DFT results

Task: estimate the optB88-vdW//rev-vdW-DF2 result for an adlayer of CN on Mo(321) (1.11 nm² cell).
Answer: mean formation energy per adsorbate (0.9 per nm², against CH4(g), NH3(g) and H2(g)) 0.38 eV, mean formation energy per adsorbate (2.7 per nm², against CH4(g), NH3(g) and H2(g)) 0.35 eV, mean formation energy per adsorbate (5.4 per nm², against CH4(g), NH3(g) and H2(g)) 0.37 eV, mean formation energy per adsorbate (6.3 per nm², against CH4(g), NH3(g) and H2(g)) 0.51 eV, mean formation energy per adsorbate (8.1 per nm², against CH4(g), NH3(g) and H2(g)) 0.77 eV and mean formation energy per adsorbate (9.0 per nm², against CH4(g), NH3(g) and H2(g)) 0.90 eV

Q: What does rev-vdW-DF2 give for an adlayer of Cp on Ru(0001) (1.59 nm² cell) (remark: not checked against measurements; lies above a mixture of thinner and denser layers in rev-vdW-DF2)?
A: The mean formation energy per adsorbate (3.8 per nm², against CH4(g) and H2(g)) is 4.50 eV.

Task: estimate the r²SCAN+rVV10//rev-vdW-DF2 result for SiF(ads) on NiSi(111), mixed Ni–Si termination (simulation cell of 1.16 nm² in the surface plane) (remark: not checked against measurements).
Answer: mean formation energy per adsorbate (0.9 per nm², against HF(g), SiH4(g) and H2(g)) -2.28 eV, mean formation energy per adsorbate (3.5 per nm², against HF(g), SiH4(g) and H2(g)) -1.94 eV, mean formation energy per adsorbate (6.9 per nm², against HF(g), SiH4(g) and H2(g)) -1.60 eV, mean formation energy per adsorbate (8.6 per nm², against HF(g), SiH4(g) and H2(g)) -1.56 eV, mean formation energy per adsorbate (10.4 per nm², against HF(g), SiH4(g) and H2(g)) -1.52 eV and mean formation energy per adsorbate (13.0 per nm², against HF(g), SiH4(g) and H2(g)) -1.24 eV

Task: estimate the r²SCAN+rVV10//rev-vdW-DF2 result for CH3O adlayer on Si-terminated TiSi2 (C54) (111) (simulation cell of 1.36 nm² in the surface plane) (remark: not checked against measurements; the surface itself rearranges; at best metastable in rev-vdW-DF2; may be far too high, as forms that rebuild the surface were set aside).
Answer: mean formation energy per adsorbate (12.5 per nm², against CH4(g), H2O(g) and H2(g)) 0.60 eV and mean formation energy per adsorbate (13.2 per nm², against CH4(g), H2O(g) and H2(g)) 0.80 eV